Calculated properties

According to r²SCAN+rVV10, the neutral Va$_\text{In}$ defect in orthorhombic In$_4$Ba$_5$Te$_4$S$_7$ (Imm2, no. 44) (4d site (0, 0.3, 0.63), under In-rich conditions) has a defect formation energy without geometry optimisation of 4.72 eV.

At the r2SCAN meta-GGA level, the neutral Va$_\text{Ti}$ defect in hexagonal Ti$_4$InN$_3$ (P6$_3$/mmc, no. 194) (Wyckoff position 4e at (0, 0, 0.15), Ti-rich limit) shows a defect formation energy without geometry optimisation of 3.54 eV and a change in total magnetization of 0.0 Bohr magnetons.